At the optB88-vdW//rev-vdW-DF2 level, HCOOH* → HCOO* + H* on Mo(321) already carrying 2.7 × 10¹⁴ CH2CHCH2/cm² (slab area 1.11 × 10⁻¹⁴ cm² per cell) (remark: not checked against measurements) shows a reaction energy at infinite separation of the adsorbed species of -1.29 eV. According to PBE0-D3(BJ) on r²SCAN+rVV10 geometries, the reaction Se-Se + HCl → Se-Cl + H-Se of one molecule with one Se-Se bond in GeSe2 glass (typical single bond, r = 2.35 Å, attacked Se (1 Se, 1 Ge), leaving Se (1 Se, 1 Ge, 99° to the bond)) (remark: a learned potential made the glass) has a calculated E_g(Γ) before the molecule arrives of 2.25 eV, a calculated cell bandgap at the Γ point with the molecule adjacent, prior to reaction of 2.25 eV, a calculated supercell bandgap at the Γ point in the transition state of 2.20 eV and a calculated product-state energy gap of the cell at the Gamma point of 2.35 eV. According to optB88-vdW//rev-vdW-DF2, C2H5(ads) → C2H4(ads) + H(ads) on the Ir(100) surface (remark: not checked against measurements) has a reaction energy at infinite separation of the adsorbed species of -0.51 eV. At the HISS level, V_O near the Al2O3/InAs(001) interface (In-terminated InAs) (1.8 Å into the amorphous Al2O3 from interface 2, the lower cation-terminated (001) face of InAs against Al2O3, at a site bonded to 3 Al) (remark: one site in one model; shallow levels aren't counted; the defect moves or rebonds away from this site; a lower structure may be missing) shows a stable charge state for E_F from E_V to E_C in InAs of 2 e. At the HSE06 level, Nb on Mg's site in MgZn3Se4 (P-43m) (an ordered alloy) shows a zero-phonon line for electron capture in charge state +2 of 2.01 eV, a relaxation energy for electron capture in charge state +2 of 0.33 eV, a mean phonon energy E_ph for capture of an electron by the +2 charge state of 24 meV, a lower bound to the Huang-Rhys S factor for electron capture at a centre in charge state +2 of 13.5, a classical electron capture barrier for charge state +2 of 2.17 eV and an emission peak energy for radiative electron capture in charge state +2 of 1.68 eV. According to BEEF-vdW on rev-vdW-DF2 geometries, an ordered monolayer of the alcohol C10H5F17O (R-OH → RO* + ½ H2, R = 1H,1H,2H,2H-perfluorodecyl) on bare W(110) substrate (coverage 2.36 molecules nm⁻², 1 per surface cell) (remark: this kind of calculation missed its lab check; such changes were mostly too negative) has a work function change upon coating of -0.80 eV. According to r²SCAN+rVV10, vacancy-compensated Nd-doped Pca2₁ HfO2, Nd on 6.25% of cation sites and vacancies on 1.56% of O sites ((001) film with ε_xx = ε_yy = -2% in the film plane, one Hf30Nd2O63 SQS supercell, homogeneous reversal, former spacer layers carrying the polarization afterwards and former polar layers acting as spacers) has a mean anion travel with respect to the cation sublattice of 0.570 angstrom and an average dynamical charge per anion along the switching path of -2.02 e. At the r2SCAN level, diffusion of interstitial As in cubic diamond (C) (path: the lowest for long-range travel, charge -1) (remark: a change of spin could lower the barrier; a rival form or path lies close; this method missed its lab check) shows a migration barrier at a hydrostatic volumetric strain of -1.5% of 8.161 eV, a migration barrier at a hydrostatic volumetric strain of +1.5% of 7.990 eV, an E_m at -2% biaxial (001) in-plane strain, most favourable orientation of 8.017 eV, an E_m at +2% biaxial (001) in-plane strain, most favourable orientation of 7.553 eV, a migration energy at -1% strain under uniaxial stress along [110], most favorable orientation of 8.063 eV and a migration energy at +1% strain under uniaxial stress along [110], most favorable orientation of 7.863 eV. At the LAK on r²SCAN geometries level, an O atom (bonded to 1 In and 2 Ga; 2.82 Å from the defect) at interstitial H (charge -1; as H on metal; nearest metals Ga at 1.6 Å, In at 2.5 Å, Ga at 2.7 Å, Ga at 2.8 Å and In at 3.5 Å) in amorphous indium-gallium oxide (1:2 In:Ga) (remark: such values missed their lab check; a learned potential made the glass; usually not the lowest form at this charge; includes a lasting rearrangement of the glass) shows an oxygen-17 quadrupolar coupling C_Q of 4.77 MHz. According to LAK on r²SCAN geometries, a Zn atom (bonded to 4 O at 1.92 to 2.04 Å) (the lower in coupling of 2 such) in amorphous indium-zinc oxide (1:3 In:Zn) (defect-free, melt-quenched sample 7) (remark: such values missed their lab check; a learned potential made the glass) has a ⁶⁷Zn quadrupolar coupling constant C_Q of -18.7 MHz. According to DD-PBE0 on HSE06 geometries, a Ca-on-Ga substitution next to an In-on-Ga substitution in GaN (charge +1, spin 1, about Cs symmetry, nucleus: N with 4 Ga at 1.93 to 1.95 Å, 2.89 Å from the atom with the most spin, mean of 2 alike) has a ¹⁴N isotropic hyperfine coupling constant of 1.64 MHz, a ¹⁴N anisotropic hyperfine constant b (A∥ = a + 2b) of 2.01 MHz, a ¹⁴N quadrupole coupling constant e²qQ/h of 0.37 MHz and a Voronoi spin population of the atom of 0.072 electrons. According to r²SCAN+rVV10//rev-vdW-DF2, the reaction RuOF4* → RuOF3* + F* on Ru(0001) precovered with 9.8 O per nm² (1.02 nm² cell) (remark: the same calculation in rev-vdW-DF2 missed its lab check on clean surfaces' barriers; the barrier may be too high, as the path starts above the reactants' lowest state; the layer rearranges into a higher form than its reference, and a lower one may exist; the path may rise further; only an estimate, as no saddle converged) has an apparent activation energy relative to the gas-phase reactant of -2.09 eV. At the r2SCAN level, an In-on-Zn substitution in orthorhombic MgZnO2 (Pmc21, #26) (alloy with ordered site occupancies) shows a number of unpaired electrons (q = +1) of 0.0 and a number of unpaired electrons (q = 0) of 1. At the rev-vdW-DF2 level, adsorbed SiH3N(CH3)2 on Si-terminated NbSi2(10-12) carrying 16.3 pre-adsorbed F per nm² (slab area 1.53 × 10⁻¹⁴ cm² per cell) (remark: the surface itself rearranges; it may split as it lands; the layer has a lower arrangement that the search missed; may include a further rebuilding of the surface) shows a q_Bader(ads) of 0.31 e, an adsorbate-induced work function change of -0.78 eV and a maximum harmonic vibrational wavenumber of the adsorbate of 3030 cm⁻¹. At the PBEsol on r²SCAN geometries level, Ti on Si's site (2.1 Å into the amorphous SiO2 from the electrode's outer plane; nearest its centre are Ti at 0.0 Å, O at 1.9 Å and O at 1.9 Å) in a stack of amorphous SiO2 between TiN(001) electrodes with 1.7 more O per nm² (remark: atoms' shifts narrowly missed their lab check; one small model of the interface) shows an initial-state Si 2p binding energy shift due to the defect, for a single atom 3.4 Å from the defect centre of -0.15 eV, an initial-state N 1s binding energy shift due to the defect, for a single atom 3.5 Å from the defect centre of 0.00 eV, an initial-state O 1s binding energy shift due to the defect, for a single atom 3.5 Å from the defect centre of -0.03 eV and an initial-state N 1s binding energy shift due to the defect, for a single atom 3.7 Å from the defect centre of 0.03 eV. According to transition-state theory on RPBE//r²SCAN+rVV10, the etch step (*Ge)(*GeH)(*Si)Si(OH) + H2O(g) + H2O(g) → (*Ge)(*Si)Si(OH)2 + *GeH2 + H2O(g) (H2O breaking the Si-Ge dimer bond, with a second H2O as the proton's relay) on hydrogen-passivated Si0.5Ge0.5(100)-2×1 surface with a single H bonded to every dimer atom (attack on the 2.46 Å bond of Si, initial distances to O, Si, Ge and Ge of 1.66, 2.36, 2.40 and 2.46 Å respectively, 1.22 nm² slab cell) (remark: r2SCAN+rVV10 missed its lab check on barriers; one random arrangement of the alloy; the saddle may be that of another motion) has a log10 k (k in s⁻¹, reaction from the adsorbed state, 25 °C) of -11.0 and a log10 k (k in s⁻¹, reaction from the adsorbed state, 250 °C) of -1.5. At the r²SCAN+rVV10 level, the band of the Si-O stretch of OH bonded to Si (mixed with the bend of OH bonded to Si; motion of the slab's own bonds; 6 modes per cell) at the reacting site before the step O-H* + SiMe2(NMe2)2 → O-SiMe(NMe2)2* + CH4 on (101) surface of α-cristobalite SiO2 with 4.9 Q³ silanols/nm² (computational cell 1.6 nm² in area) (remark: not checked against measurements) shows an infrared band strength per cell for out-of-plane polarisation of 470 km/mol. According to HSE06, a Rh-on-Hf substitution in t-HfO2 (atoms exchanged with reservoirs of the pure elements) (remark: a hybrid suits this metal reservoir poorly; not checked against measurements) has a defect formation energy E^f for a mid-gap Fermi level of 9.31 eV, a most stable charge state with the Fermi level at midgap of -1 e, a defect formation energy ΔH_D,q (q = +2, E_F = E_V) of 6.50 eV, a defect formation energy ΔH_D,q (q = 0, E_F = E_V) of 9.95 eV, a defect formation energy ΔH_D,q (q = -1, E_F = E_V) of 12.48 eV and a defect formation energy ΔH_D,q (q = -2, E_F = E_V) of 15.77 eV. At the DD-PBE0 on HSE06 geometries level, Si on the C site next to a Ti-on-Si substitution in 4H-SiC (P63mc, #186) (4H polytype, charge +1, spin 1/2, on the quasi-cubic site of C and the quasi-cubic site of Si, about C3v symmetry, nucleus: C with 4 Si at 1.97 to 2.00 Å and 1 Ti at 2.16 Å, 4.66 Å from the atom with the most spin) shows an isotropic ¹³C hyperfine coupling constant of 2.69 MHz, a ¹³C anisotropic hyperfine parameter b (A∥ = a + 2b) of 3.25 MHz and a Voronoi spin population of the atom of 0.024 electrons. According to PW6B95-D3(BJ)//ωB97X-D3(BJ), the vapor-phase conversion of AlH(CH3)2 to Al(CH3N(CH3)NH)(CH3)2 by protonolysis with (CH3)2NNH2 (byproduct H2) has a 298 K reaction enthalpy of -96.3 kJ/mol. At the HSE06 level, a Ge-on-Zr substitution next to the O self-interstitial in m-ZrO2 (charge +1, spin 1/2, about C1 symmetry, nucleus: Ge with 6 O at 1.84 to 1.97 Å, part of the defect, 2.69 Å from the atom with the most spin) shows a nuclear quadrupole coupling constant C_Q of ⁷³Ge of -14.9 MHz, an asymmetry parameter of the electric-field-gradient (EFG) tensor of 0.26, a Voronoi spin population of the atom of -0.004 electrons, a spin-up minus spin-down s occupation in the atom's PAW sphere of -0.002 electrons and a p-projected spin magnetization within the atom's PAW sphere of -0.004 electrons. According to r²SCAN+rVV10, a threefold-coordinated Ga atom with one dangling bond and three N neighbours, near the interface between SiO2 and the polar faces of Al0.25Ga0.75N (0.6 Å into the Al0.25Ga0.75N from interface 1, the metal face, (0001), of Al0.25Ga0.75N against SiO2, total charge 0, reaction: among the atoms of Ga-Cl + H2O, a step that breaks Al-Cl and forms Al-O) (remark: one path at one site in one model; may include a change elsewhere in the stack; not checked against measurements) has an energy of the final state with respect to the neutral passivated site alone and a free H2O molecule of -1.76 eV. According to rev-vdW-DF2, HCl* → Cl* + H* on Al-terminated NiAl(100) (remark: this method missed its lab check; probably too high; no saddle, as the path falls straight to the products; a reactant or product has no intact minimum) has an apparent activation energy along the proposed path, relative to the reactant in the gas phase of -0.52 eV. At the ωB97M-V//r²SCAN+rVV10 level, the etch step *Ti + *OH + HBr(g) → *Ti-Br + H2O(g) (HBr turning OH into H2O; once the site has reacted with 1 HBr) on bare anatase TiO2 (001) slab (periodic surface cell, 1.28 nm² in area) (remark: not checked against measurements; the surface is metastable, as it has a lower form) shows an energy of reaction between the separated reactants and the separated products of -0.21 eV.